Calculated properties

Q: What does r2SCAN+rVV10 give for a (010) slab of orthorhombic ordered Ta$_{0.6}$Nb$_{0.4}$C (space group Immm) (slab thickness = 8.9 Å)?
A: The surface energy is 1.94 J/m2.

Q: What does SG4 give for the (0001) surface of MoZn3 (space group P63/mmc) (15.5 Å film) (remark: doubtful: it includes the strain energy of another functional's geometry)?
A: The surface energy is 1.94 J/m2.

Task: estimate the HSE12s result for a (001) slab of orthorhombic Fe$_{5}$Co$_{6}$Si (space group Immm) (slab thickness = 5.9 Å) (remark: doubtful: it includes the strain energy of another functional's geometry).
Answer: surface energy 2.71 J/m2

Task: estimate the LDA result for a (010) slab of orthorhombic LaYNiCu (space group Amm2) (slab thickness = 7.5 Å) (remark: doubtful: it includes the strain energy of another functional's geometry).
Answer: surface energy 1.26 J/m2